ωB97M-V//r2SCAN+rVV10 run on glassy HfF4, reaction Hf* + 4 F* + 3 SiCl4(g) → Hf vacancy + HfFCl3(g) + 3 SiFCl3(g) at a top Hf atom (originally bonded to 6 F), 1.39 nm² cell (remark: r2SCAN+rVV10 missed its lab check on which materials etch; one site of one small amorphous model) finished: overall reaction energy per atom removed = 2.05 eV
LAK on r2SCAN geometries run on non-crystalline In–Ga–Zn oxide with [In]:[Ga]:[Zn] = 2:1:1, O atom (bonded to 1 In, 1 Ga and 2 Zn; 3.46 Å from the defect) at interstitial H (charge +1; as a hydroxyl; nearest metals Zn at 2.5 Å, Ga at 2.5 Å, In at 2.6 Å, Ga at 2.7 Å and In at 2.8 Å) (remark: such values missed their lab check; a learned potential made the glass) finished: quadrupole coupling C_Q of ¹⁷O = 2.94 MHz
r2SCAN on r2SCAN+rVV10 geometries run on Cu(111) (clean surface), surface Cu atom (bonded to 9 Cu, and to 2 Al of the adsorbate; 0.1 Å above the adsorbate-free surface's top heavy atom) beside reacted Al2Cl6 (split into Al2Cl5 (on Cu) and Cl (on Cu)), coverage 1.14 per nm² (remark: other products may be lower) finished: Bader charge of Cu (ground state) = -0.58 e, Bader charge of Cu (with the core hole, counting its charge) = 0.01 e
r2SCAN+rVV10//rev-vdW-DF2 run on MoO2(acac)2 adsorbed on Mo(111), acac: acetylacetonate (remark: the same calculation in rev-vdW-DF2 missed its lab check; some starts fell apart, so it may be short-lived) finished: adsorption energy (negative if bound) = -7.74 eV, formation energy (against Mo(s), CH4(g), H2O(g) and H2(g)) = 4.04 eV
ωB97M-V//ωB97X-D3(BJ) run on gaseous Mo(iPr)Cl5, name: pentachloro(isopropyl)molybdenum finished: Mo 4d share of the extra electron's orbital in the relaxed anion = 64 %, Cl 3p share of the extra electron's orbital in the relaxed anion = 33 %, root-mean-square radius of the extra electron's orbital in the relaxed anion = 1.7 Å
RPBE//rev-vdW-DF2 run on splitting of CHCHCCCH* into CHCHC* + CHC* on the mixed nickel/silicon-terminated NiSi(111) surface (remark: not checked against measurements) finished: reaction energy (each species adsorbed separately) = 0.55 eV
harmonic transition-state theory on RPBE//rev-vdW-DF2 run on surface reaction CH2CC(ad) → CH2(ad) + C2(ad) on Si-terminated TiSi2(021) (C49 phase, axis order a < c < b) finished: log10 of the forward rate constant in s⁻¹ (200 °C) = -0.9, log10 of the forward rate constant in s⁻¹ (300 °C) = 1.4, log10 of the forward rate constant in s⁻¹ (400 °C) = 3.1, log10 of the backward rate constant in s⁻¹ (300 °C, per site at unit coverages) = 3.6
ωB97M-V//ωB97X-D3(BJ) run on gas-phase dissociation Se(iPr)Cl⁻ → Se(iPr)⁻ + Cl (remark: not checked against measurements) finished: dissociation energy at 0 K = 2.35 eV
ωB97M-V/SMD//B3LYP-D4 run on aqueous cleavage of the Si-Si bond of Si(SiH3)(PH2)(OH)-SiH3 (a cluster model of silicon with phosphorus) by OH⁻, 3 further explicit waters, etchant at 1 mol/L, associative path (remark: this method missed its lab check) finished: gas-phase electronic part of the Gibbs energy barrier at 25 °C = 25.5 kJ/mol, continuum solvation part of the Gibbs energy barrier at 25 °C = 17.9 kJ/mol, zero-point part of the Gibbs energy barrier at 25 °C = 2.7 kJ/mol, thermal enthalpy part of the Gibbs energy barrier at 25 °C = -6.5 kJ/mol, entropic (-TΔS) part of the Gibbs energy barrier at 25 °C = 18.4 kJ/mol
scalar-relativistic MP2 run on N + Pb system (two neutral atoms in free space), lowest electronic state found, relative to the separate atoms (remark: not checked against measurements; lacks spin-orbit coupling, which matters here; less sure, as one determinant describes the pair poorly) finished: interaction energy (2 Å apart) = -1.404 eV
LC-ωPBE-D3(BJ)/SMD//B3LYP-D4 run on NH4⁺-assisted cleavage by F⁻ of the Si–O bond in a Si(OSiH3)F2-OSiH3 cluster representing SiO2 in water, 3 further explicit waters, etchant at 1 mol/L, its parts already together, associative path (remark: this method missed its lab check; in ωB97M-V/SMD it lies below a neighboring minimum, so is no barrier from that side) finished: Gibbs energy of the first transition state relative to the separated reactants (Si-F forms, 25 °C) = 18.5 kJ/mol, Gibbs energy of the fourth transition state relative to the separated reactants (Si-O breaks, 25 °C) = 37.7 kJ/mol
r2SCAN ΔSCF on r2SCAN+rVV10 geometries run on bare (0001) face of beta-Si3N4, surface N atom (bonded to Si, and to W of the adsorbate; 0.1 Å below the adsorbate-free surface's top heavy atom) beside reacted WF6 (split into F4W (on N and Si) and 2 × F (on Si)), coverage 0.67 per nm² (remark: its lab check passed, but had no case like this; the surface is metastable, as it has a lower form; other products may be lower; less sure, as electrons probably drifted into a level that the hole pulls down) finished: core-level N 1s binding energy (from the vacuum level of the adsorbate-free surface, calibrated to one measured line) = 404.49 eV, core-level N 1s binding-energy shift (relative to the substrate's own line) = 1.85 eV, final-state (screening) part of the N 1s shift (relative to the substrate's own line) = -0.23 eV
hybrid DFT (HSE06) run on substitutional Cu on the W site in freestanding 2H-WSe2 monolayer (remark: a lower bound, as the guest's own compounds aren't counted; not checked against measurements) finished: formation energy when neutral (W-rich, with Cu from fcc Cu) = 4.93 eV, formation energy when neutral (Se-rich, with Cu from fcc Cu) = 2.99 eV
r2SCAN+rVV10//rev-vdW-DF2 run on C2H4 adsorbed on the Ir(111) surface (remark: the same calculation in rev-vdW-DF2 missed its lab check) finished: adsorption energy (negative if bound) = -1.60 eV, formation energy (against CH4(g) and H2(g)) = 1.02 eV
harmonic transition-state theory on optB88-vdW//rev-vdW-DF2 run on reaction HiPr-amd* → iPr-amd* + H* on Ni-terminated δ-Ni2Si(100) (axes b < a < c), HiPr-amd: N,N'-diisopropylacetamidine, iPr-amd: N,N'-diisopropylacetamidinate (remark: the same calculation in rev-vdW-DF2 missed its lab check on barriers) finished: log10 of the forward rate constant in s⁻¹ (200 °C) = 2.5, log10 of the forward rate constant in s⁻¹ (300 °C) = 4.4, log10 of the forward rate constant in s⁻¹ (400 °C) = 5.8, log10 of the backward rate constant in s⁻¹ (300 °C, per site at unit coverages) = 2.9, log10 of the reaction probability per collision from the gas (300 °C) = 0.0
r2SCAN+rVV10 run on otherwise H-terminated GaN(0001), reaction SiH2(g) + NH2* → NH(SiH3)* (insertion in a surface bond) at a surface Ga atom, H on three top atoms in four, a neighbouring Ga bears H, 1.05 nm² cell (remark: not checked against measurements; a higher saddle may lie on the way; a structure isn't fully relaxed; the surface rearranged as it relaxed) finished: transition-state energy (relative to the separated reactants) = -0.76 eV